Calculated properties

HSE06 run on 4H-SiC (P63mc, hexagonal), complex of vanadium incorporated on the silicon sublattice and a silicon monovacancy, at the h site of Si and the k site of Si, spin moment 2 μB in charge state -1 and 1 μB in charge state -2 (remark: the spin is unsure) finished: mass-weighted structural difference ΔQ = (Σ m_i ΔR_i²)^½ between charge states -1 and -2 = 1.23 amu^½ Å, ΔR_max between charge states -1 and -2 = 0.11 Å
harmonic transition-state theory on rev-vdW-DF2 run on reaction Ru(Me-amd)2(CO)2* → Ru(CH3NC(CH3)NCH2)(Me-amd)(CO)2* + H* on Ru(10-15) precovered with 5.9 Si per nm², 1.69 nm² cell, Me-amd: N,N'-dimethylacetamidinate (remark: this method missed its lab check on clean surfaces' barriers; may be too fast, as any rise to the separated fragments isn't counted) finished: reactive sticking coefficient at 300 °C (log10) = 0.0
PBEsol run on amorphous Si3N4 surface terminated with 4.3 NH2 and 4.3 NH groups per nm², band of the bend of NH bonded to Hf and Si (one mode per cell) at the reacting site after the step N-H* + Hf(NMe2)4 → N-Hf(NMe2)3* + HNMe2, cell area 1.2 nm² (remark: such values missed their lab check in r2SCAN+rVV10; one small patch, and a learned potential made the glass; the product may have lower forms) finished: harmonic wavenumber = 1013 cm⁻¹
rev-vdW-DF2 run on AlH3(N(CH3)3) on Ni2Al3(10-11) terminated by aluminum finished: nearest-neighbour distance from adsorbate Al to surface Al = 2.64 Å, nearest-neighbour Al_ads–Ni_surf distance = 2.75 Å, nearest-neighbour H_ads–Al_surf distance = 1.74 Å, Al–N bond length in the adsorbate = 2.08 Å, maximum C-N bond length within the adsorbate = 1.49 Å, maximum Al-H bond length within the adsorbate = 1.80 Å
r²SCAN on HSE06 geometries run on monoclinic ZrO2 (P21/c, monoclinic), nitrogen-tantalum pair (NO–TaZr), charge +1, spin 1/2, on the O site with 3 Zr at a mean 2.09 Å, about C1 symmetry, nucleus: Zr with 6 O at 2.03 to 2.26 Å and 1 N at 2.25 Å, 2.25 Å from the atom with the most spin (remark: this charge is never the stable one) finished: integrated spin magnetization in the atom's Voronoi volume = -0.009 electrons
r²SCAN+rVV10 run on one Re atom on a free-standing trigonal-prismatic (1H) WS2 monolayer with two adjacent S top-bottom pairs missing (remark: not checked against measurements; a trap on the path costs more to leave; leaving the opening costs more) finished: out-of-plane migration barrier through the layer from the landing site = 1.55 eV
rev-vdW-DF2 on r²SCAN+rVV10 geometries run on lone vanadium atom on a free-standing one-layer 1T-TiS2 membrane with two S vacancies, one in each face and as near each other as possible (remark: the same calculation in r2SCAN+rVV10 missed its lab check; the empty opening is metastable) finished: E_TS − E_free atom for penetration through the sheet = -3.54 eV, saddle-point energy for permeation through the sheet, relative to an adatom on the pristine sheet = 1.45 eV
r²SCAN run on cubic TaN (Fm-3m, cubic), free-standing 0.65 nm diameter [111] nanowire, 24-atom Ta12N12 repeat unit, axial transport at 300 K (remark: not checked against measurements; partly reconstructed from the ideal cut; magnetic here, unlike the bulk, perhaps spuriously; functionals differ widely on its moments; another spin state competes; gapped, so only thermal carriers conduct and the value is very unsure) finished: ballistic conductance = 0.0081 G₀, conductance per unit cross-section in the ballistic limit = 0.0019 ×10¹⁵ S/m², area-normalized ballistic conductance relative to bulk = 0.0011, σ/σ_bulk in the constant relaxation time approximation with τ = τ_bulk = 0.0001